DFT results

orthorhombic Be₂Si₃CN₄ (space group F222, no. 22) by r2SCAN -> energy of the self-trapped hole level above the valence band maximum 0.61 eV, hole self-trapping energy 0.10 eV
trigonal Ca₄Ta₂O₉ (space group P3̄c1, no. 165) by r2SCAN -> energy of the self-trapped hole level above the valence band maximum 2.28 eV, hole self-trapping energy 0.91 eV
orthorhombic RbGa₃O₅ (space group Pmma, no. 51) by r2SCAN -> energy of the self-trapped hole level above the valence band maximum 1.86 eV, hole self-trapping energy 0.74 eV
triclinic KHTe₂O₆F₂ (space group P1, no. 1) by r2SCAN+rVV10 -> energy of the self-trapped hole level above the valence band maximum 2.34 eV, hole self-trapping energy 1.15 eV
monoclinic K₄CuCl₅ (space group P2/c, no. 13) by r2SCAN -> energy of the self-trapped hole level above the valence band maximum 2.18 eV, hole self-trapping energy 1.05 eV
B3ON2F (space group Pnma) by r2SCAN+rVV10 -> energy of the self-trapped hole level above the valence band maximum 0.40 eV, hole self-trapping energy 0.01 eV
monoclinic Ti₃SnO₈ (space group P2, no. 3) by r2SCAN -> energy of the self-trapped hole level above the valence band maximum 1.72 eV, hole self-trapping energy 0.57 eV, energy level above the VBM of a hole self-trapped on O 1.72 eV
δ-VO(PO₄) by r2SCAN -> energy of the self-trapped hole level above the valence band maximum 1.57 eV, hole self-trapping energy 0.58 eV
monoclinic K₈Zn₄Ge₄O₁₅(O₂) (space group P2₁, no. 4) by r2SCAN -> energy of the self-trapped hole level above the valence band maximum 2.86 eV, hole self-trapping energy 1.39 eV
orthorhombic Y₂O₂S (space group Immm, no. 71) by r2SCAN -> energy of the self-trapped hole level above the valence band maximum 1.58 eV, hole self-trapping energy 0.53 eV
orthorhombic ordered Mg₀.₅Zn₀.₅O (space group Pna2₁, no. 33) by r2SCAN -> energy of the self-trapped hole level above the valence band maximum 0.79 eV, hole self-trapping energy 0.22 eV